Simulation summary

We ran SevenNet-l3i5 (machine-learned potential) on hexagonal Re6IrPd in P-6m2, no. 187 and found that its lowest zone-centre optic mode frequency (negative when imaginary) is 45.61 cm⁻¹.
When tetragonal Ti3Ta2Al11 in P4mm, no. 99 is calculated with EAM (force field), the lowest zone-centre optic mode frequency (negative when imaginary) is 42.79 cm⁻¹.
We ran PET-OMAD-S (machine-learned potential) on cubic titanium(IV) sulfide (at 4 GPa) and found that its lowest zone-centre optic mode frequency (negative when imaginary) is 130.9 cm⁻¹.
We ran PET-OMat-S (machine-learned potential) on trigonal ZrNb4TaN6 in P3m1, no. 156 and found that its lowest zone-centre optic mode frequency (negative when imaginary) is 70.35 cm⁻¹.
We ran DFT-LDA on cubic LaB6 (lanthanum hexaboride) in Pm-3m, no. 221 (at 6 GPa) and found that its lowest zone-centre optic mode frequency (negative when imaginary) is 203.4 cm⁻¹.
We ran MACE-MPA-0 (machine-learned potential) on rhombohedral Sc2AlGaO6 in R3, no. 146 and found that its lowest zone-centre optic mode frequency (negative when imaginary) is 166.4 cm⁻¹.
We ran DFT (PBE) on tetragonal LiInO2 (lithium indium oxide) in I41/amd, no. 141 (+1% uniaxial strain along [001]) and found that its lowest zone-centre optic mode frequency (negative when imaginary) is 121.2 cm⁻¹.
We ran DFT (PBEsol) on chalcopyrite BeSnAs2 in I-42d, no. 122 (+0.5% uniaxial strain along [110]) and found that its lowest zone-centre optic mode frequency (negative when imaginary) is 75.71 cm⁻¹.
We ran PET-OMat-S (machine-learned potential) on hexagonal InGaAlSb3 in P63mc, no. 186 and found that its lowest zone-centre optic mode frequency (negative when imaginary) is 23.82 cm⁻¹.
When tetragonal Fe2Co3Ni3 in P-4m2, no. 115 is calculated with SevenNet-0 (machine-learned potential), the lowest zone-centre optic mode frequency (negative when imaginary) is 110.6 cm⁻¹.
We ran DFT (PBEsol) on monoclinic RuFeS4 in P2/m, no. 10 (+0.5% biaxial strain in the (010) plane) and found that its lowest zone-centre optic mode frequency (negative when imaginary) is 181.3 cm⁻¹.
When tetragonal AgAu2N in P4/mmm, no. 123 is calculated with PET-OMat-S (machine-learned potential), the lowest zone-centre optic mode frequency (negative when imaginary) is 18.57 cm⁻¹.
When orthorhombic Si2N2O (disilicon dinitride oxide) in Cmc21, no. 36 (-4.5% biaxial strain in the (001) plane) is calculated with DFT (PBEsol), the lowest zone-centre optic mode frequency (negative when imaginary) is 203.9 cm⁻¹, the mean high-frequency relative permittivity is 3.523 and the n_∞ (orientational average) is 1.877. In experiments on unstrained Si2N2O (sinoite, Cmc21), the refractive index is 1.855 (at 589 nm, middle principal value).
We ran DFT (PBEsol) on CdPbSe2 in P-4m2 and found that its lowest zone-centre optic mode frequency (negative when imaginary) is 30.70 cm⁻¹.
We ran PET-OMat-S (machine-learned potential) on monoclinic PdNi3Ge4 in Pm, no. 6 and found that its lowest zone-centre optic mode frequency (negative when imaginary) is 92.91 cm⁻¹.
When Ga2AlP3 in P3m1 (+1.2% biaxial strain in the (0001) plane) is calculated with GFN1-xTB (tight binding), the lowest zone-centre optic mode frequency (negative when imaginary) is 46.72 cm⁻¹.